Formula  Symmetry  Method  Remark  Alloy formation enthalpy from the Cm parent compounds InAl<sub>3</sub>As<sub>2</sub>Sb<sub>2</sub> and InGa<sub>3</sub>As<sub>2</sub>Sb<sub>2</sub> [meV per atom]
Al<sub>2</sub>As<sub>2</sub>GaInSb<sub>2</sub>  Cm  PBEsol+D3(BJ)  doubtful: it includes the strain energy of another functional's geometry  -7.055